Task: estimate the CCSD(T)//ωB97X-D3(BJ) result for the loss of Cl⁻ from SiCl(NH₂)₂ on gas-phase electron attachment to leave neutral Si(NH₂)₂ (remark: not checked against measurements).
Answer: 0 K thermochemical threshold energy -0.83 eV

Q: What does r²SCAN-D4//ωB97X-D3(BJ) give for the loss of Cl⁻ from SiCl₃(NCO) on gas-phase electron attachment to leave neutral SiCl₂(NCO) (remark: not checked against measurements)?
A: The 0 K thermochemical threshold energy is 1.04 eV.